At the BEEF-vdW level, Al5Rh4Ru (space group #123) (remark: doubtful: it includes the strain energy of another functional's geometry) shows a formation energy of -1.02 eV/atom.
According to PBEsol, ScPd2Cu (space group I4/mmm) has a formation energy of -0.69 eV/atom.
At the r2SCAN+rVV10 level, Sn4Pb4S4TeSe3 (space group #8) (remark: doubtful: it includes the strain energy of another functional's geometry) shows a formation energy of -0.55 eV/atom.
At the r2SCAN level, MgHgZn2Te4 (space group I-42m) shows a formation energy of -0.58 eV/atom.